Within r²SCAN, CaZrP (space group P4/nmm) is found to have a quadrupole coupling size (Zr) of 7.14 MHz, a highest NQR line (Zr) of 2.14 MHz, a field gradient Vzz (P) of -0.16 ×10²¹ V/m² and a field gradient's asymmetry (P) of 0.00.